Within LAK on r2SCAN geometries, an O atom (bonded to 3 Ga; 3.49 Å from the defect) at interstitial H (charge -1; as a hydroxyl; nearest metals Ga at 2.4 Å, In at 2.8 Å, Ga at 2.9 Å, Ga at 3.1 Å and Ga at 3.4 Å) in amorphous ternary oxide containing indium and gallium in a mole ratio of 1 to 2 (remark: such values missed their lab check; a learned potential made the glass; metals trap two of the electrons, and in HSE06 such forms are almost never as stable as charge +1) is found to have a ¹⁷O NMR quadrupolar coupling parameter C_Q of 5.79 MHz.

Within LAK on r2SCAN geometries, a Ga atom (neighbours O at 1.84, 1.87, 1.89 and 2.09 Å; H at 1.77 Å; nearest metal Zn at 2.93 Å; 1.77 Å from the defect) at interstitial H (charge -1; as H on metal; nearest metals Ga at 1.8 Å, In at 1.9 Å, Ga at 3.1 Å, Ga at 3.3 Å and Ga at 3.3 Å) in amorphous In-Ga-Zn oxide (In:Ga:Zn = 1:3:2) (remark: such values missed their lab check; a learned potential made the glass; usually not the lowest form at this charge; includes a lasting rearrangement of the glass) is found to have a NQCC C_Q for Ga-71 of -18.2 MHz and a η_Q of 0.43.

A silicon dopant on a boron site in c-BN (charge 0, spin 1/2, about C3v symmetry, nucleus: N with 3 B at 1.58 Å and 1 Si at 1.69 Å, 1.69 Å from the atom with the most spin) was studied in DD-PBE0 on HSE06 geometries (remark: this charge is never the stable one; the cell is far too small for this state), where its ¹⁴N Fermi contact hyperfine constant equals 25.1 MHz, its ¹⁴N dipolar HFCC A_dip (A∥ = A_iso + 2A_dip) equals 0.06 MHz, its ¹⁴N nuclear quadrupole coupling constant equals -0.65 MHz and its integrated spin magnetization in the atom's Voronoi volume equals 0.008 electrons.

Within rev-vdW-DF2, cyclo[CH₂CH₂CH₂CH₂CH₂CH₂CHCH] adsorbate on the Al/Cu-terminated (001) surface of CuAl in its η2 phase (axis setting b < c < a) is found to have a shortest interfacial C–Al bond, adsorbate C to surface Al of 2.04 angstrom and a d_max(C-C) within the adsorbate of 1.54 angstrom.

The reaction Si2H6(g) → SiH3* + SiH3* (dissociative adsorption; SiH3 goes to the Ga atom and SiH3 to the P atom) at the two atoms of one dimer (bare Ga and bare P) on clean GaP(001)-2×4 with heterodimers (periodic cell with a 2.36 nm² cross section) was studied in r2SCAN+rVV10 (remark: its k-points omit Γ, so the gap may be too wide), where its E_HOMO (slab, vs. vacuum, before reaction) equals -4.89 eV and its lowest unoccupied eigenvalue of the slab prior to the step (E_vac = 0) equals -3.41 eV.

Within HSE06, a regular O atom near the interface of Al2O3 on cation-terminated In0.5Ga0.5As(001) (1.5 Å into the amorphous Al2O3 from interface 2, the lower cation-terminated (001) face of In0.5Ga0.5As against Al2O3, total charge +1, reaction: H in a bond of the channel → H on the interface's O) (remark: one path at one site in one model; the bonds that change differ from those named; not checked against measurements) is found to have an E_a (forward) of 0.96 eV.

Within detailed balance with unit sticking on RPBE//rev-vdW-DF2, CH3CCH adsorbed on Ir(100) (remark: the same calculation in rev-vdW-DF2 missed its lab check on binding energies) is found to have a log₁₀ of the desorption rate coefficient in s⁻¹ at 200 °C of -10.8, a log₁₀ of the desorption rate coefficient in s⁻¹ at 300 °C of -5.8 and a log₁₀ of the desorption rate coefficient in s⁻¹ at 400 °C of -2.4.

Within HISS, oxygen vacancy near the Al₂SiO₅/GaN(0001) interface (2.5 Å deep in amorphous Al₂SiO₅, from the N-face GaN(0001̄) interface (no. 2), at a site with bonds to 1 Al and 1 Si) (remark: one site in one model; a metastable level in HSE06; not converged with the cell's size; the same calculation in HSE06 missed its lab check) is found to have a +1/0 trap level above the GaN valence band edge of 2.41 eV.

a 4-atom In cluster on hydroxylated monoclinic HfO2(-111), with 2.3 terminal OH and 2.3 bridging OH per nm² (lowest form found, unreacted with the surface) was studied in HSE06+D3(BJ)//r2SCAN+rVV10 (remark: the same calculation in r2SCAN+rVV10 missed its lab check), where its energy gain per atom on clustering of isolated adatoms (positive if clustering is favourable) equals 0.32 eV, its average binding energy per atom of the supported cluster, free-atom reference (positive = bound) equals 1.84 eV and its energy to split into supported clusters of 2 and 2 atoms equals 0.64 eV.

an Cr atom inserted into amorphous InGaZnO₄ (net charge +3, Fermi energy at midgap, cell average over ground-state sites) was studied in HSE06 on r2SCAN geometries (remark: not checked against measurements; a learned potential made the glass), where its solution energy relative to an isolated Cr atom equals -7.98 eV.

Within HSE06, a fluorine–calcium defect pair (F_O–Ca_Y) in cubic Y₂O₃ (charge +1, spin 1/2, on the Y site with 6 O at a mean 2.28 Å, about C1 symmetry, nucleus: F with 3 Y at 2.34 to 2.47 Å and 1 Ca at 2.43 Å, part of the defect, 3.65 Å from the atom with the most spin) (remark: in a test radical the isotropic part was over 25% off the all-electron value) is found to have a smallest-magnitude principal value of the ¹⁹F hyperfine tensor of 1.35 MHz, a middle-magnitude ¹⁹F HFC tensor principal component of -1.91 MHz, a ¹⁹F principal hyperfine coupling constant (largest in magnitude) of -2.03 MHz and a core contribution to the ¹⁹F Fermi-contact hyperfine coupling of 0.12 MHz.

Within RPBE, a 6-atom indium nucleus on the clean TaC(100) surface (non-reacted adsorption configuration) (remark: the same calculation in r2SCAN+rVV10 missed its lab check; a larger cell may hold a lower, longer shape) is found to have a flat-lying to heaped or upright conversion energy of 0.26 eV.

One impact of a neutral 15 eV Ar atom on amorphous SiO₂ bearing F, in a rearranged configuration (incident along the normal, aimed at a point 0.1 Å from the highest atom, which is F, on a line that passes 0.10 Å from F 0.8 Å above the top and 1.02 Å from Si 0.4 Å below the top, slab at 0 K) was studied in RPBE molecular dynamics (remark: not checked against measurements; one trajectory, not a mean; a learned potential made the glass), where its kinetic energy of the scattered Ar equals 0.52 eV and its kinetic energy of reflected argon normalised to its impact energy (E/E_0) equals 3.5 %.

the reaction AlH(CH3)2* → Al(CH3)2* + H* on Al-terminated γ-TiAl(110) precovered with 17.5 F per nm² (simulation cell of 1.37 nm² in the surface plane) was studied in optB88-vdW//rev-vdW-DF2 (remark: this method puts whole depositions too far uphill; the surface itself rearranges; an adsorbed state may be short-lived; it may split as it lands; the layer has a lower arrangement that the search missed; the search may have missed a lower arrangement of the layer; may include a further rebuilding of the surface), where its ΔE_rxn (species adsorbed separately) equals -0.76 eV.

The etch step (*Ge)2(*GeH)GeH + NF2(g) → (*Ge)2(*GeH)Ge• + NHF2(g) (NF2• taking H) on Ge(100)-(2×1):H with one H per dimer atom (periodic slab with a lateral area of 1.28 nm²) was studied in r2SCAN+rVV10, where its zero-point energy correction to the barrier relative to the adsorbed reactant equals -0.05 eV, its ZPE correction to E_TS (referenced to the separated reactants) equals -0.03 eV, its zero-point vibrational energy (ZPVE) correction to the pre-reaction adsorption energy equals 0.01 eV and its ZPE correction to the reaction energy (separated reactants → separated products) equals 0.16 eV.

Within ωB97M-V//r2SCAN+rVV10, HBr on a GaAs(110) slab terminated by one OH per top Ga atom and one H per top As atom (coverage 0.74 × 10¹⁴ cm⁻², molecular state) (remark: not checked against measurements; the surface is metastable, as it has a lower form; at best metastable, as a reacted form is lower in r2SCAN+rVV10) is found to have an E_ads (negative for stable adsorption) of -0.27 eV.

A Mo atom (bonded to O and 4 Cl, and to 2 Co of the surface) of intact adsorbed MoOCl4 on pristine Co(0001) (coverage 1.19 × 10¹⁴ cm⁻²) was studied in PBEsol ΔSCF on r2SCAN+rVV10 geometries (remark: not checked against measurements; at best metastable, as a reacted form is lower; about the mean of a spin-split line; less sure for a transition metal in a compound), where its Mo 3d5/2 CLS after adding the surface's pre-adsorption work function (ref. Mo bonded to O and 4 Cl in MoOCl₄ gas) equals -5.82 eV.

SiH₃N(CH₃)₂(ads) → SiH₂N(CH₃)₂(ads) + H(ads) on Si-terminated tetragonal WSi₂(112), N(CH₃)₂-precovered at 4.0 nm⁻² (simulation cell of 1.24 nm² in the surface plane) was studied in rev-vdW-DF2, where its Si-H bond length in the transition state (breaking bond) equals 1.89 angstrom, its magnitude of the TS imaginary frequency with the slab atoms held fixed equals 399 1/cm, its Bader charge on the adsorbate in the transition state (net) equals -0.31 e and its ZPVE correction to the forward barrier height equals -0.04 eV.

A palladium dopant on a zirconium site in monoclinic ZrO₂ in P2₁/c, No. 14 (total magnetization (μB): 1 for q = -1, 0 for q = -2, metastable minimum for q = -1) was studied in DD-r2SCAN (remark: such values missed their lab check), where its Franck–Condon relaxation energy in charge state -1 after a vertical transition from charge state -2 equals 0.95 eV, its Huang–Rhys factor for lattice relaxation after the charge-state change -2 → -1, evaluated in charge state -1 equals 42, its effective phonon frequency ħΩ for charge state -1 in the -1/-2 configuration coordinate diagram equals 18 meV, its Franck–Condon relaxation energy in charge state -2 after a vertical transition from charge state -1 equals 1.52 eV, its Huang–Rhys factor for lattice relaxation after the charge-state change -1 → -2, evaluated in charge state -2 equals 57 and its effective phonon frequency ħΩ for charge state -2 in the -1/-2 configuration coordinate diagram equals 23 meV.

Within r²SCAN, AlAs in F4̄3m, No. 216 (stretched along [100] with all other stress components relaxed to a constant 8 GPa hydrostatic pressure, stress and strain in excess of their hydrostatic values) is found to have a lateral strain in the [010] direction at 15% elongation of -4.6 %, a lateral strain in the [010] direction at 17.5% elongation of -5.1 % and a lateral strain in the [010] direction at 20% elongation of -5.6 %.

the reaction HBr* + O* → OH* + Br* on Mo/Si-terminated tetragonal MoSi2(110) was studied in optB88-vdW//rev-vdW-DF2 (remark: not checked against measurements), where its ΔE_rxn (species adsorbed separately) equals -0.89 eV.

Within HSE06 (partly with r2SCAN force constants) + T-matrix and Boltzmann transport, Ir on Si's site in beta-Si3N4 in P63/m (charge +1, no free-carrier scattering, 1e20 defects/cm³, averaged over directions) (remark: the same calculation in r2SCAN missed its lab check on dopants that give free carriers; the defect's scattering is probably a little low; this method makes the pure crystal's conductivity far too high; a defect's relative effect may be much too large) is found to have a lattice thermal conductivity reduction at 300 K of 74 %.

the aqueous cleavage of the Si-O bond of Si(OSiH3)2(CH3)-OSiH3 (a cluster model of a low-k organosilicate) by water (helped by F⁻) (plus 3 explicit H2O, etchant conc. 1 M, proceeding associatively) was studied in r2SCAN-D4/SMD//B3LYP-D4 (remark: this method missed its lab check; the change with temperature is unreliable), where its log10(k_Eyring/s⁻¹) per bond at 80 °C with 1 mol/L etchant equals -1.0.

Within HSE06 ΔSCF on r2SCAN geometries, a copper dopant on a cadmium site in zinc-blende CdTe in F4̄3m, No. 216 (charge -1, atom: Te with 1 Cu at 2.61 Å and 3 Cd at 2.82 Å, 2.6 Å from the defect) (remark: such values missed their lab check, which had only other elements) is found to have a Te 3d core-level binding energy shift from the defect-free crystal of -0.44 eV.

Within rev-vdW-DF2, the reaction Co(iPr-amd)2* → Co(CH3CH(CH2)NC(CH3)NCH(CH3)CH3)(iPr-amd)* + H* on Co/Si-terminated CoSi(100) precovered with 2.6 CH3 per nm² (1.56 nm² cell, iPr-amd: N,N'-diisopropylacetamidinate) (remark: this method missed its lab check on clean surfaces' barriers; the clean surface was searched harder than the layer) is found to have a coverage-induced shift of the transition-state energy from its clean-surface value, both relative to the gas phase of 1.55 eV.

HfO₂:Ca (Pca2₁, 6.25% cation-site substitution, 3.12% of O sites vacant for charge balance) ((001) layer under equibiaxial strain of +2%, one Hf₃₀Ca₂O₆₂ special quasi-random cell, domain-wall-free switching through Pbcm with oxygen displaced across the cation layers) was studied in r2SCAN+rVV10 (remark: not checked against measurements), where its energy barrier for polarization reversal equals 156.4 meV per formula unit, its relative energy of the reversed state (initial state = 0, dopants not redistributed) equals 0.0 meV per formula unit and its P_s = ΔP/2 along the c axis equals 66.9 μC/cm².

Within HSE06, a vacancy–beryllium defect pair (V_O–Be_Ga) in monoclinic Ga₂O₃ (charge 0, spin 1/2, on the Ga site with 4 O at a mean 1.84 Å and the O site with 3 Ga at a mean 1.91 Å, about Cs symmetry, nucleus: Ga with 4 O at 1.83 to 1.88 Å, 3.42 Å from the atom with the most spin) (remark: this charge is never the stable one; the isotropic part lacks core polarization) is found to have a principal value of A(⁶⁹Ga) closest to zero of 142 MHz, a ⁶⁹Ga principal hyperfine coupling constant (second largest in magnitude) of 142 MHz and a ⁶⁹Ga principal hyperfine coupling constant (largest in magnitude) of 155 MHz.

Within r²SCAN, an O atom (bonded to 1 In, 1 Ga and 1 Zn; 2.66 Å from the defect) at an O vacancy holding one H (charge -1; as H on metal; the missing O was bonded to 1 Ga and 3 Zn; nearest metals Zn at 1.5 Å, Ga at 1.7 Å, Zn at 2.0 Å, Zn at 2.3 Å and Ga at 3.4 Å) in amorphous 1:3:6 indium-gallium-zinc oxide (remark: not checked against measurements; a learned potential made the glass; metals trap two of the electrons, and in HSE06 such forms are almost never as stable as charge +1; without the cell's charged background, about 0.2 eV higher per unit of positive charge; with the core hole its sign may differ) is found to have an O 1s binding energy shift in the initial-state approximation, relative to the O mean in the pristine film of -0.34 eV and an initial-state contribution to the O 1s binding energy shift, referenced to the same atom with no defect present of -0.10 eV.

the gas-phase protolysis of the hafnium complex Hf(N(CH₃)₂)4 by H₂O₂ to give Hf(N(CH₃)₂)3(OOH) + HN(CH₃)₂ was studied in ωB97M-V//ωB97X-D3(BJ) (remark: this method missed its lab check on transition metals' reaction enthalpies), where its Δ_rH(298 K) equals -80.7 kJ mol⁻¹, its ΔG_rxn (100 °C, 1 bar) equals -82.2 kJ mol⁻¹, its ΔG_rxn (200 °C, 1 bar) equals -83.3 kJ mol⁻¹, its ΔG_rxn (300 °C, 1 bar) equals -84.6 kJ mol⁻¹ and its ΔG_rxn (400 °C, 1 bar) equals -85.9 kJ mol⁻¹.

Al(N(CH3)2)I2 adsorbed on Al-terminated D023-ZrAl3(110) was studied in RPBE//rev-vdW-DF2 (remark: the same calculation in rev-vdW-DF2 missed its lab check; some starts fell apart, so it may be short-lived), where its adsorption energy (negative values indicate binding) equals -1.51 eV and its formation energy (reference states: Al(s), CH₄(g), NH₃(g), HI(g), H₂(g)) equals -1.31 eV.

Within r2SCAN on HSE06 geometries, a nitrogen–chlorine defect pair (Nᵢ–Cl_C) in 4H-SiC in P6₃mc, No. 186 (4H polytype, charge -1, spin 1/2, on the hexagonal site of C, about Cs symmetry, nucleus: C with 4 Si at 1.86 to 1.90 Å, 2.91 Å from the atom with the most spin, mean of 2 alike) (remark: in a test radical the isotropic part was over 25% off the all-electron value) is found to have an isotropic HFCC for ¹³C of 23.1 MHz and an axial component b of the carbon-13 hyperfine tensor (A∥ = a + 2b) of 1.68 MHz.

interstitial Na near the interface of SiO2 on Si3N4 (4.4 Å into the amorphous Si3N4 from interface 2, bonded to 4 N at charge +1, bonded to 4 N at charge -1, Fermi level at the VBM of amorphous Si3N4, against bcc Na) was studied in HSE06 (remark: one site in one model; a hybrid's energy for a metal is a doubtful reference; not checked against measurements), where its E_form(q = +1) equals -2.72 eV, its E_form(q = 0) equals 0.14 eV and its E_form(q = -1) equals 1.77 eV.